First-principles data

Crystal	Symmetry	System	Theory	Remark	Result
hafnia	Pca2<sub>1</sub>	Si-vacancy pair (SiHf–VO), lowest-energy configuration for each charge state	DD-r2SCAN	the supercell may bias an open shell's anisotropy; not checked against measurements	change in formation energy per unit tensile biaxial strain in the (001) plane for charge state +1 with the Fermi level at the valence band maximum 101 meV/%; dE_f/dε (uniaxial stress ∥ [100], tensile ε > 0, q = +1, E<sub>F</sub> = E<sub>VBM</sub>) -33 meV/%
rearranged form of fluorinated rutile TiO2(110), with terminal F and bridging F, after replacing 3.5 O per nm² by 2 F each	-	1.15 nm² surface cell	r2SCAN+rVV10	a rebuilt layer, which a real surface needn't reach; from a provisional projection; sensitive to the slab's thickness	mean ICOHP before surface modification of the Ti–F and Ti–O backbonds that stay unbroken (surface Ti that binds 1 of the added F atoms) -3.97 eV; avg. ICOHP of intact Ti–F/Ti–O back bonds, after modification, surface Ti with 1 added F -4.41 eV
gaseous MoOFCl	-	name: chlorofluorooxomolybdenum	ωB97M-V//ωB97X-D3(BJ)	-	2S+1 (ground state) 3
clean Ta(110)	-	ordered monolayer of the thiol C8H18S (R-SH → RS* + ½ H2, R = octyl), 5.21 × 10¹⁴ molecules/cm², 2 per cell	BEEF-vdW on rev-vdW-DF2 geometries	not checked against measurements	reaction energy per molecule relative to the uncoated surface and gas-phase molecules (negative = favorable) -2.66 eV; substrate work function before coating 5.01 eV
clean Cu(111)	-	reaction FC6H4NH2 → C6H5FN* + H* (by C-H scission), 0.88 nm² supercell	r2SCAN+rVV10	-	d<sub>TS</sub>(C–H) of the bond cleaved in the reaction 1.67 Å; lower bound on ν<sub>imag</sub> of the transition state 985 cm⁻¹
α-cristobalite SiO<sub>2</sub>(101) with 4.9 Q³ silanols/nm²	-	Ta atom (in Cl4Ta; bonded to 4 Cl, and to 2 O of the surface) of the adsorbed product of the step O-H* + TaCl5 → O-TaCl4* + HCl, at a coverage of 0.61/nm²	HSE06 ΔSCF on r2SCAN+rVV10 geometries	its lab check passed, but had no case like this; its calibration, in a metal, may not carry over; the product may have lower forms; less sure for a transition metal in a compound	Ta 4f7/2 XPS peak position on a binding-energy scale zeroed at the adsorbate-free surface's vacuum level and calibrated with one measured line 33.17 eV
ScSi(010)-Sc (CrB prototype), flat clean surface	-	terminated with the top layer 0.58 Å above the next ((Si)) layer, (1×1) surface cell	r2SCAN meta-GGA	-	top interlayer relaxation Δd<sub>12</sub> (negative = contraction) -31.0 %
the reaction SiFI2* → SiI2* + F* on Si-terminated TaSi2(10-12)	-	-	r2SCAN+rVV10//rev-vdW-DF2	the same calculation in rev-vdW-DF2 missed its lab check	transition-state energy relative to the adsorbed reactant 0.62 eV
P2O5-SiO2 glass with an atomic ratio Si:P of 8:1 (model composition Si<sub>32</sub>P<sub>4</sub>O<sub>74</sub>)	-	reaction P-O + H2O → P-OH + H-O of one molecule with one P-O bond, at the top of the reaction barrier for one typical bond of 1.57 Å, first shell of 4 O around the attacked P and 1 P + 1 Si around the departing O, whose bond angle is 132°	r2SCAN+rVV10	the glass is a bond-switching model; the highest of 2 saddles; the H passes by way of another atom; a higher saddle may lie on the way	imaginary frequency (rest of the glass fixed) 806 cm⁻¹; r(P_attacked–O_leaving) 1.61 Å; interatomic distance from the attacked P center to the O of the reacting molecule 2.01 Å; interatomic distance between the reacting molecule's O and the migrating H 1.35 Å; distance of the transferred hydrogen atom from the leaving oxygen atom 3.23 Å
wurtzite GaN with Lu on 33.3% of the cation sites	-	(0001) film at +3% biaxial strain, one quasi-random Ga32Lu16N48 cell	r2SCAN meta-GGA	not checked against measurements	longitudinal acoustic velocity along c (open circuit) 5.60 km s⁻¹
t-ZrO<sub>2</sub> (101) slab in vacuum (P42/nmc, 5 cation layers)	-	planes indexed using lattice constants 3.6, 3.6, 5.2 Å, surface oxygen replaced by NH, 4 on each face of the 45 Å² cell	PBEsol on r2SCAN+rVV10 geometries	not checked against measurements; sensitive to the arrangement of H	magnitude of the vacuum-level step across the film 0.01 eV
gaseous Rh(EtCp)(CO)	-	name: carbonyl(ethylcyclopentadienyl)rhodium	ωB97M-V without VV10//ωB97X-D3(BJ)	not checked against measurements; a ground state's spin is unsure	electronic contribution to the mean static polarizability 18.8 Å^3
a-In–Ga–Zn–O with cation ratio In:Ga:Zn = 4:2:3	-	In atom (bonded to 6 O; 2.90 Å from the defect) at interstitial H (charge -1; as a hydroxyl; nearest metals Ga at 2.4 Å, Zn at 2.6 Å, Zn at 2.8 Å, In at 2.9 Å and Ga at 3.0 Å)	r2SCAN meta-GGA	such values missed their lab check, which had only other elements; a learned potential made the glass; metals trap two of the electrons, and in HSE06 such forms are almost never as stable as charge +1	C_Q(¹¹⁵In) -161 MHz; η (EFG) 0.78
gaseous V(OH)3⁻	-	quartet, anion of: trihydroxovanadium	ωB97X-D3(BJ)	-	zero point energy (ZPE) 1.011 eV; harmonic frequency of the softest vibrational mode 120 cm⁻¹; max. harmonic vib. freq. 3878 cm⁻¹
layered hexagonal (held flat) ZnO with Cd on 50% of the cation sites	-	stress-free, one quasi-random Zn24Cd24O48 cell	HSE06 on r2SCAN+rVV10 geometries	not checked against measurements	valence-band-edge shift from the wurtzite phase, referenced to the anions -0.03 eV; conduction-band offset relative to the wurtzite phase, aligned at the anions 0.02 eV
Ir	Fm-3m	randomly placed interstitial N atoms, 12.0 per 100 lattice sites	DFT (PBEsol)	-	DOS at E<sub>F</sub> 0.91 states/(eV atom)